Simulation summary

When tetragonal WSi2 (001) deposited on orthorhombic PdSe2 (001) is calculated with r2SCAN+rVV10, the shortest interatomic distance across the interface is 2.27 angstrom and the interface dipole barrier is -0.15 eV.